Calculated properties

Zn4TeS3 in P-43m was studied in GGA-PBE, where its volume equals 22 Å³ per atom.

Within PBE+D3(BJ), a freestanding sheet of ZrSSe in P3m1, No. 156 (3 layers) is found to have an electron affinity of 5.3 eV.